Calculated properties

According to PBEsol on HSE06 geometries, an N dangling bond (backed by three Ga) with O in place of the N (charge 0; 1.2 Å into the GaN from the interface at the N face (000-1) of GaN; nearest its centre are O at 0.0 Å, Ga at 1.9 Å and Ga at 1.9 Å) in a stack of (0001) GaN capped with Al2O3 (remark: atoms' shifts narrowly missed their lab check; one small model of the interface; the glass has partly ordered) has an initial-state O 1s binding-energy shift caused by the defect (one atom 3.7 Å from the defect's centre) of -0.08 eV.
At the PBEsol on HSE06 geometries level, C on O's site with added H (charge +5; 2.7 Å into the amorphous InGaZnO4 from the interface; nearest its centre are C at 1.9 Å, H at 1.9 Å and O at 2.0 Å) in a stack of bilayer of a-Al2O3 on top of a-InGaZnO4 (remark: atoms' shifts narrowly missed their lab check; one small model of the interface; includes a wider rearrangement of the stack; atoms move off their sites) shows an initial-state O 1s binding-energy shift caused by the defect (one atom 2.0 Å from the defect's centre) of 2.20 eV, an initial-state O 1s binding-energy shift caused by the defect (one atom 2.3 Å from the defect's centre, the lower in value of 2 sorts there) of 0.82 eV, an initial-state O 1s binding-energy shift caused by the defect (one atom 2.3 Å from the defect's centre, the higher in value of 2 sorts there) of 3.30 eV, an initial-state O 1s binding-energy shift caused by the defect (one atom 2.5 Å from the defect's centre) of 1.41 eV, an initial-state Ga 2p binding-energy shift caused by the defect (one atom 3.0 Å from the defect's centre) of 0.70 eV and an initial-state Zn 2p binding-energy shift caused by the defect (one atom 3.0 Å from the defect's centre) of 1.14 eV.
According to PBEsol on HSE06 geometries, an O vacancy with added 2 H (charge +4; 0.4 Å into the amorphous SiO2 from the interface; nearest its centre are O at 0.6 Å, H at 1.2 Å and Si at 1.2 Å) in a stack of (100)-oriented orthorhombic Hf0.5Zr0.5O2 on amorphous SiO2 (remark: atoms' shifts narrowly missed their lab check; one small model of the interface; the alloy is an ordered stand-in; the passivant doesn't stay bonded at the defect) has an initial-state O 1s binding-energy shift caused by the defect (one atom 0.6 Å from the defect's centre) of 2.40 eV, an initial-state Si 2p binding-energy shift caused by the defect (one atom 1.2 Å from the defect's centre) of 1.49 eV, an initial-state O 1s binding-energy shift caused by the defect (one atom 2.0 Å from the defect's centre) of 1.15 eV, an initial-state O 1s binding-energy shift caused by the defect (mean over 2 atoms 2.4 Å from the defect's centre) of 1.19 eV, an initial-state Zr 3d binding-energy shift caused by the defect (one atom 2.6 Å from the defect's centre) of 1.30 eV and an initial-state Hf 4f binding-energy shift caused by the defect (one atom 2.7 Å from the defect's centre) of 0.86 eV.
According to PBEsol on HSE06 geometries, an O vacancy with added 2 H (charge +4; 0.5 Å into the amorphous SiO2 from the interface; nearest its centre are H at 0.9 Å, O at 1.5 Å and O at 2.1 Å) in a stack of m-HfO2(001) on a-SiO2 (remark: atoms' shifts narrowly missed their lab check; one small model of the interface; atoms move off their sites; the passivant doesn't stay bonded at the defect) has an initial-state O 1s binding-energy shift caused by the defect (one atom 5.2 Å from the defect's centre) of 0.95 eV, an initial-state O 1s binding-energy shift caused by the defect (one atom 5.5 Å from the defect's centre) of 2.53 eV, an initial-state Hf 4f binding-energy shift caused by the defect (one atom 5.8 Å from the defect's centre) of 1.02 eV, an initial-state O 1s binding-energy shift caused by the defect (one atom 5.8 Å from the defect's centre) of 1.01 eV, an initial-state Hf 4f binding-energy shift caused by the defect (one atom 6.1 Å from the defect's centre, the lower in value of 2 sorts there) of 0.94 eV and an initial-state Hf 4f binding-energy shift caused by the defect (one atom 6.1 Å from the defect's centre, the higher in value of 2 sorts there) of 1.55 eV.
At the PBEsol on HSE06 geometries level, an O vacancy (charge +2; 1.7 Å into the amorphous SiO2 from the SiO2/Hf0.5Zr0.5O2 interface nearest the channel's lower face; nearest its centre are O at 2.4 Å, Si at 2.5 Å and O at 2.6 Å) in a stack of film of Hf0.5Zr0.5O2 on SiO2-covered Si(001) (remark: atoms' shifts narrowly missed their lab check; one small model of the interface) shows an initial-state O 1s binding-energy shift caused by the defect (mean over 2 atoms 2.8 Å from the defect's centre) of 0.27 eV, an initial-state Si 2p binding-energy shift caused by the defect (one atom 2.9 Å from the defect's centre) of 0.17 eV, an initial-state O 1s binding-energy shift caused by the defect (one atom 3.0 Å from the defect's centre) of 0.43 eV, an initial-state O 1s binding-energy shift caused by the defect (one atom 3.1 Å from the defect's centre, the lower in value of 2 sorts there) of 0.13 eV, an initial-state O 1s binding-energy shift caused by the defect (one atom 3.1 Å from the defect's centre, the higher in value of 2 sorts there) of 0.53 eV and an initial-state O 1s binding-energy shift caused by the defect (one atom 3.2 Å from the defect's centre) of 0.19 eV.
At the PBEsol on HSE06 geometries level, an O vacancy with added S (charge 0; 0.4 Å into the amorphous Al2O3 from the interface; nearest its centre are S at 0.0 Å, Al at 2.3 Å and Al at 2.4 Å) in a stack of bilayer of a-Al2O3 on top of a-In3GaZn2O8 (remark: atoms' shifts narrowly missed their lab check; one small model of the interface; includes a wider rearrangement of the stack) shows an initial-state O 1s binding-energy shift caused by the defect (one atom 2.9 Å from the defect's centre, the 3rd highest in value of 4 sorts there) of -0.21 eV, an initial-state O 1s binding-energy shift caused by the defect (one atom 2.9 Å from the defect's centre, the 2nd highest in value of 4 sorts there) of -0.06 eV, an initial-state O 1s binding-energy shift caused by the defect (one atom 2.9 Å from the defect's centre, the highest in value of 4 sorts there) of 0.61 eV, an initial-state O 1s binding-energy shift caused by the defect (one atom 3.0 Å from the defect's centre, the lower in value of 2 sorts there) of -0.11 eV, an initial-state O 1s binding-energy shift caused by the defect (mean over 2 atoms 3.0 Å from the defect's centre, the higher in value of 2 sorts there) of 0.17 eV and an initial-state O 1s binding-energy shift caused by the defect (mean over 2 atoms 3.1 Å from the defect's centre) of -0.25 eV.
According to PBEsol on r2SCAN geometries, an O vacancy (2.2 Å into the amorphous HfO2 from the electrode's outer plane; nearest its centre are N at 0.1 Å, Hf at 1.9 Å and Hf at 2.1 Å) in a stack of TiN(001)/a-HfO2/TiN(001) stack (remark: atoms' shifts narrowly missed their lab check; one small model of the interface; the stack has a lower, rebuilt form; includes a wider rearrangement of the stack; atoms move off their sites) has an initial-state O 1s binding-energy shift caused by the defect (one atom 2.8 Å from the defect's centre) of 0.00 eV, an initial-state O 1s binding-energy shift caused by the defect (one atom 3.0 Å from the defect's centre, the lower in value of 2 sorts there) of -0.23 eV, an initial-state O 1s binding-energy shift caused by the defect (one atom 3.0 Å from the defect's centre, the higher in value of 2 sorts there) of -0.09 eV, an initial-state N 1s binding-energy shift caused by the defect (one atom 3.0 Å from the defect's centre) of 0.03 eV, an initial-state N 1s binding-energy shift caused by the defect (one atom 3.1 Å from the defect's centre, the lower in value of 2 sorts there) of -0.03 eV and an initial-state N 1s binding-energy shift caused by the defect (one atom 3.1 Å from the defect's centre, the higher in value of 2 sorts there) of 0.11 eV.
At the PBEsol on HSE06 geometries level, an O vacancy (charge +2; 1.1 Å into the amorphous HfO2 from the SiO2/HfO2 interface nearest the channel's upper face; nearest its centre are O at 2.0 Å, O at 2.2 Å and Hf at 2.3 Å) in a stack of film of HfO2 on SiO2-covered Si(001) (remark: atoms' shifts narrowly missed their lab check; one small model of the interface; includes a wider rearrangement of the stack) shows an initial-state O 1s binding-energy shift caused by the defect (one atom 2.0 Å from the defect's centre) of 0.48 eV, an initial-state O 1s binding-energy shift caused by the defect (one atom 2.2 Å from the defect's centre) of 0.65 eV, an initial-state Hf 4f binding-energy shift caused by the defect (one atom 2.3 Å from the defect's centre) of 0.31 eV, an initial-state Hf 4f binding-energy shift caused by the defect (one atom 2.4 Å from the defect's centre) of 0.38 eV, an initial-state Hf 4f binding-energy shift caused by the defect (one atom 2.5 Å from the defect's centre) of 0.48 eV and an initial-state O 1s binding-energy shift caused by the defect (one atom 2.8 Å from the defect's centre) of 0.30 eV.
According to PBEsol on r2SCAN geometries, Si on Zr's site (3.2 Å into the orthorhombic Hf0.5Zr0.5O2 from the electrode's outer plane that the polarization points away from; nearest its centre are Si at 0.0 Å, O at 1.6 Å and O at 1.6 Å) in a stack of TiN(111)/orthorhombic Hf0.5Zr0.5O2/TiN(111) stack with 5.6 additional O atoms per nm² (remark: atoms' shifts narrowly missed their lab check; one small model of the interface; the oxide has a head-to-head domain wall) has an initial-state O 1s binding-energy shift caused by the defect (one atom 3.4 Å from the defect's centre) of 0.04 eV, an initial-state O 1s binding-energy shift caused by the defect (mean over 2 atoms 3.5 Å from the defect's centre, the lower in value of 2 sorts there) of -0.03 eV and an initial-state O 1s binding-energy shift caused by the defect (one atom 3.5 Å from the defect's centre, the higher in value of 2 sorts there) of 0.02 eV.
According to PBEsol on HSE06 geometries, W on In's site with added H (charge +3; spin moment 1 μB; at the interface; nearest its centre are O at 0.9 Å, H at 1.5 Å and W at 1.5 Å) in a stack of bixbyite In2O3(001) capped with amorphous Al2O3 (remark: atoms' shifts narrowly missed their lab check; one small model of the interface; includes a wider rearrangement of the stack) has an initial-state O 1s binding-energy shift caused by the defect (mean over 2 atoms 2.9 Å from the defect's centre) of 1.35 eV, an initial-state O 1s binding-energy shift caused by the defect (one atom 3.0 Å from the defect's centre) of 1.75 eV, an initial-state In 3d binding-energy shift caused by the defect (one atom 3.0 Å from the defect's centre) of 0.85 eV, an initial-state Al 2p binding-energy shift caused by the defect (one atom 3.1 Å from the defect's centre) of 1.06 eV, an initial-state Al 2p binding-energy shift caused by the defect (one atom 3.6 Å from the defect's centre) of 0.89 eV and an initial-state Al 2p binding-energy shift caused by the defect (one atom 3.7 Å from the defect's centre) of 0.94 eV.
At the PBEsol on HSE06 geometries level, an O vacancy (charge +2; 2.5 Å into the amorphous SiO2 from the interface at the Ga face (0001) of GaN; nearest its centre are Si at 2.1 Å, O at 2.3 Å and O at 2.4 Å) in a stack of SiO2 on the polar faces of GaN (remark: atoms' shifts narrowly missed their lab check; one small model of the interface; a bond of the stack has broken; this charge may be bound only by the small cell) shows an initial-state O 1s binding-energy shift caused by the defect (one atom 2.7 Å from the defect's centre, the lower in value of 2 sorts there) of 0.92 eV, an initial-state O 1s binding-energy shift caused by the defect (one atom 2.7 Å from the defect's centre, the higher in value of 2 sorts there) of 2.19 eV, an initial-state O 1s binding-energy shift caused by the defect (one atom 3.0 Å from the defect's centre) of 1.01 eV, an initial-state Si 2p binding-energy shift caused by the defect (one atom 3.4 Å from the defect's centre) of 1.20 eV, an initial-state O 1s binding-energy shift caused by the defect (one atom 3.5 Å from the defect's centre) of 0.80 eV and an initial-state Si 2p binding-energy shift caused by the defect (one atom 3.5 Å from the defect's centre) of 1.02 eV.
At the PBEsol on HSE06+D3(BJ) geometries level, an O vacancy with added H (charge +1; 1.9 Å into the amorphous HfO2 from the interface; nearest its centre are H at 0.0 Å, Hf at 2.2 Å and Hf at 2.2 Å) in a stack of amorphous HfO2 on monolayer WSe2 (remark: atoms' shifts narrowly missed their lab check; one small model of the interface) shows an initial-state O 1s binding-energy shift caused by the defect (one atom 3.9 Å from the defect's centre, the higher in value of 2 sorts there) of 0.55 eV, an initial-state O 1s binding-energy shift caused by the defect (one atom 4.1 Å from the defect's centre) of 0.31 eV and an initial-state Se 3d binding-energy shift caused by the defect (one atom 4.2 Å from the defect's centre) of 0.12 eV.